First-principles data

Mg₄CdGeS₄Te₂ (space group Cm, monoclinic) was studied in r²SCAN, where its mean Cd–neighbor distance (6 nearest neighbors) equals 2.862 angstrom and its mean Ge–neighbor distance (6 nearest neighbors) equals 2.892 angstrom.
Cd₂SiF₈ (space group C2/m, monoclinic) was studied in r²SCAN, where its mean Cd–neighbor distance (6 nearest neighbors) equals 2.274 angstrom.
Within PBEsol, ZnCd₃Hg₂O₆ (space group Cm, monoclinic) is found to have a mean Cd–neighbor distance (6 nearest neighbors) of 2.315 angstrom and a mean Zn–neighbor distance (6 nearest neighbors) of 2.178 angstrom.
Within PBEsol, ordered Zn₁.₅Cd₀.₅TaN₃ (space group C2, monoclinic) is found to have a mean Cd–neighbor distance (6 nearest neighbors) of 2.539 angstrom and a mean Zn–neighbor distance (6 nearest neighbors) of 2.350 angstrom.
ordered Au₂Zn₀.₅Cd₀.₅SiSe₄ (space group Pm, monoclinic) was studied in HSE06, where its mean Cd–neighbor distance (6 nearest neighbors) equals 2.829 angstrom and its mean Zn–neighbor distance (6 nearest neighbors) equals 2.694 angstrom.
Within r²SCAN, Cd₃Pb₂Sn₃S₈ (space group Pmm2, orthorhombic) is found to have a mean Cd–neighbor distance (6 nearest neighbors) of 2.838 angstrom.
SrBaCdPbTe₄ (space group P1̄, triclinic) was studied in r²SCAN, where its mean Cd–neighbor distance (6 nearest neighbors) equals 3.219 angstrom.